DFT results

Q: What does r2SCAN and r2SCAN+rVV10 give for Ca5TeSe4 in I4/m?
A: The highest polar longitudinal frequency is 270 cm-1.

Task: estimate the r2SCAN result for DyOF in R-3m.
Answer: highest polar longitudinal frequency 584 cm-1

Q: What does r2SCAN and r2SCAN+rVV10 give for Cu(NH3)2Br in C2/c?
A: The highest polar longitudinal frequency is 3434 cm-1.

Task: estimate the r2SCAN and r2SCAN+rVV10 result for ZnSn2Se4 in C2.
Answer: highest polar longitudinal frequency 244 cm-1

Q: What does r2SCAN+U and HSE06 give for ZnCoFe4O8 in F-43m?
A: The highest polar longitudinal frequency is 643 cm-1.

Q: What does r2SCAN give for beta-K2SO4-type Cs2SeO4 in Pnma?
A: The highest polar longitudinal frequency is 892 cm-1.

Task: estimate the r2SCAN result for Cu2MgO4 in I41/amd.
Answer: highest polar longitudinal frequency 744 cm-1

Task: estimate the r2SCAN+U and HSE06 result for Mn3SiO4F2 in Pnma.
Answer: highest polar longitudinal frequency 1012 cm-1

Q: What does r2SCAN give for Mg3B7O13F boracite?
A: The highest polar longitudinal frequency is 1432 cm-1.

Q: What does r2SCAN give for MgGeTeO6 in P-31c?
A: The highest polar longitudinal frequency is 766 cm-1.

Task: estimate the r2SCAN result for BaZrF6 in P21/c.
Answer: highest polar longitudinal frequency 586 cm-1

Q: What does r2SCAN give for Na3MoO4F in Pnma?
A: The highest polar longitudinal frequency is 935 cm-1.

Q: What does r2SCAN and r2SCAN+rVV10 give for In2AlAs3 in I-4m2?
A: The highest polar longitudinal frequency is 362 cm-1.

Q: What does r2SCAN+U and HSE06 give for melilite-type Sr2MnGe2O7?
A: The highest polar longitudinal frequency is 867 cm-1.

Task: estimate the r2SCAN and r2SCAN+rVV10 result for Cs3TaS4 in Pnma.
Answer: highest polar longitudinal frequency 444 cm-1

Q: What does r2SCAN and r2SCAN+rVV10 give for AgCd2GaSe4 in I-42m?
A: The highest polar longitudinal frequency is 258 cm-1.

Task: estimate the r2SCAN result for cubic ZnIn2S4 in Fd-3m.
Answer: highest polar longitudinal frequency 335 cm-1

Task: estimate the r2SCAN and r2SCAN+rVV10 result for GaS2 in P-1.
Answer: highest polar longitudinal frequency 416 cm-1

Task: estimate the r2SCAN result for NiGeS in Pca21.
Answer: highest polar longitudinal frequency 381 cm-1

Q: What does r2SCAN+U and HSE06 give for FeCrTeO6 in P42nm?
A: The highest polar longitudinal frequency is 792 cm-1.

Q: What does r2SCAN+U and HSE06 give for InCr(BO3)2 in R-3?
A: The highest polar longitudinal frequency is 1398 cm-1.

Q: What does r2SCAN+rVV10 and HSE06 give for CsMnP in P4/nmm?
A: The highest polar longitudinal frequency is 318 cm-1.

Task: estimate the r2SCAN and r2SCAN+rVV10 result for MgInAlSe4 in I-4.
Answer: highest polar longitudinal frequency 392 cm-1

Task: estimate the r2SCAN result for orthorhombic LaScO3 in Pnma.
Answer: highest polar longitudinal frequency 653 cm-1

Q: What does r2SCAN give for HfZrO4 in I41/a?
A: The highest polar longitudinal frequency is 735 cm-1.

Q: What does r2SCAN+rVV10 and HSE06 give for AgVP2Se6 in P1?
A: The highest polar longitudinal frequency is 498 cm-1.

Task: estimate the r2SCAN result for CaZrO3 in R3c.
Answer: highest polar longitudinal frequency 724 cm-1

Task: estimate the r2SCAN result for CaAg2S2 in P-3m1.
Answer: highest polar longitudinal frequency 293 cm-1

Q: What does r2SCAN give for La2NTeF in I-4m2?
A: The highest polar longitudinal frequency is 524 cm-1.

Q: What does r2SCAN give for K2CO3 in P21/c?
A: The highest polar longitudinal frequency is 1514 cm-1.

Q: What does r2SCAN and r2SCAN+rVV10 give for ZnBeTe2 in Pmn21?
A: The highest polar longitudinal frequency is 487 cm-1.

Task: estimate the r2SCAN result for Ag2PbO2 in C2/c.
Answer: highest polar longitudinal frequency 534 cm-1